Simulation summary

According to MACE-MPA-0 (machine-learned potential), Ca<sub>2</sub>O<sub>12</sub>Pd<sub>2</sub>SeTe (C2, #5) has a formation energy of -1.43 eV/atom.
At the DFT (LDA) level, GaH<sub>6</sub>Ru (R-3, #148) (remark: doubtful: it includes the strain energy of another functional's geometry) shows a formation energy of 0.29 eV/atom.
At the PET-OMat-S (machine-learned potential) level, HfSiW (P-62m, #189) shows a formation energy of -0.54 eV/atom.
At the DFT-HSE06 level, GeMgO<sub>6</sub>Sc<sub>2</sub> (R3, #146) shows a formation energy of -2.97 eV/atom.
According to DFT-PBEsol, CaCo<sub>4</sub>Ge<sub>4</sub>La (P4/mmm, #123) has a formation energy of -0.57 eV/atom.
According to r2SCAN+rVV10, F<sub>6</sub>HgIr (R-3, #148) has a formation energy of -1.66 eV/atom.
According to DFT-PBEsol, BaCu<sub>2</sub>SiTe<sub>4</sub> (I222, #23) has a formation energy of -0.42 eV/atom.
According to PET-OMat-S (machine-learned potential), CdMg<sub>2</sub>Se<sub>5</sub>Zn<sub>2</sub> (I-4m2, #119) has a formation energy of -0.90 eV/atom.